With r²SCAN+rVV10//rev-vdW-DF2, we obtain for acac* + N2H4* → Hacac* + NH2NH* on Ru(10-11) (Hacac: acetylacetone (enol), acac: acetylacetonate) (remark: the same calculation in rev-vdW-DF2 missed its lab check; the barrier may be too low, as DFT didn't follow the whole path) a reaction barrier referenced to the separately adsorbed reactants of 0.92 eV.

Calculations on the reaction Mo(CH3)F4* + H* → MoF4* + CH4* on the Mo(110) surface with RPBE//rev-vdW-DF2 (remark: only an estimate, as no saddle converged) yield a reaction barrier referenced to the separately adsorbed reactants of 1.33 eV.